Calculated properties

Task: estimate the r²SCAN result for a Ga atom (bonded to 4 O; to 5 O without the defect; 3.67 Å from the defect) at interstitial H (charge -1; as a hydroxyl; nearest metals Ga at 2.4 Å, In at 2.5 Å, Zn at 2.6 Å, In at 2.6 Å and Ga at 3.5 Å) in a-InGaZnO₄ (cooling rate 3 K/ps) (remark: such values missed their lab check; a learned potential made the glass; metals trap two of the electrons, and in HSE06 such forms are almost never as stable as charge +1; includes a lasting rearrangement of the glass).
Answer: quadrupole coupling C_Q of ⁷¹Ga 21.9 MHz and field-gradient asymmetry η 0.44